Computed values

crystal; system; functional; shortest non-bonded adsorbate O to surface S distance [angstrom]; largest change in d(C–O) from the free to the adsorbed molecule [angstrom]; largest change in d(C–H) from the free to the adsorbed molecule [angstrom]; largest change in d(O–H) from the free to the adsorbed molecule [angstrom]
MeOH adsorbed on a free monolayer of MoS2; 0.72 intact molecules per nm²; r2SCAN+rVV10; 3.22; 0.002; 0.001; 0.001